r2SCAN meta-GGA gives cubic thallium hexafluoroaluminate [Fm-3m, no. 225] an optical dielectric constant of 3.10, a lowest optical phonon frequency ω_opt(Γ) of -80 cm^-1 and a highest zone-centre vibrational frequency including the LO shift of 625 cm^-1.
r2SCAN meta-GGA gives cubic ordered CsIn0.5Al0.5F3 [Fm-3m, no. 225] an optical dielectric constant of 2.62, a lowest optical phonon frequency ω_opt(Γ) of 68 cm^-1 and a highest zone-centre vibrational frequency including the LO shift of 609 cm^-1.